Simulation summary

With HSE06 on r²SCAN+rVV10 geometries, we obtain for polar orthorhombic (Pca21) ZrO2 with In on 6.25% of the cation sites and compensating vacancies on 1.56% of the O sites (clamped to the polar phase's (001) plane at 0% biaxial strain, in its own lowest orientation, one quasi-random Zr30In2O63 cell) (remark: not checked against measurements) a highest filled level relative to the polar Pca21 film's (aligned at the anions) of 0.00 eV and a lowest empty level relative to the polar Pca21 film's (aligned at the anions) of 0.00 eV. With HSE06 ΔSCF on r²SCAN+rVV10 geometries, we obtain for a surface Zn atom (bonded to 3 O, and to Cl of the adsorbate; 1.3 Å below the adsorbate-free surface's top heavy atom) beside intact adsorbed AlCl3 on hydroxylated (0001) slab of wurtzite ZnO (bridging OH: 5.6 nm⁻²) (adsorbed at an areal density of 0.92/nm²) (remark: its lab check passed, but had no case like this; the slab has an unscreened polarization field; partly dissociated, with a bond stretched by over 18%; the slab's own field lowers the top's lines by roughly 0.2 eV against the substrate's; its calibration, in a metal, may not carry over; at best metastable, as a reacted form is lower; a bond of the surface opens) a core-level Zn 2p3/2 binding energy (from the vacuum level of the adsorbate-free surface, calibrated to one measured line) of 1024.66 eV.